Q: What does LAK on r2SCAN geometries give for a Zn atom (bonded to 4 O; 3.88 Å from the defect) at an O vacancy (charge +2; the missing O was bonded to 2 In and 1 Ga; nearest metals Ga at 1.9 Å, In at 2.4 Å, In at 2.6 Å, Ga at 3.5 Å and Ga at 3.5 Å) in InGaZnO4 quenched into the amorphous state at 270 K ps⁻¹ (remark: such values missed their lab check; a learned potential made the glass)?
A: The ⁶⁷Zn quadrupolar coupling constant C_Q is -12.8 MHz.